{"compound": "YAu4In", "space_group": "Cmmm", "method": "DFT (r2SCAN)", "product of resistivity and electron mean free path along the least favourable axis [×10⁻¹⁶ Ω m²]": 18.6}
{"compound": "RuPdAl2", "space_group": "P4/mmm", "method": "DFT (r2SCAN)", "product of resistivity and electron mean free path along the least favourable axis [×10⁻¹⁶ Ω m²]": 18.8}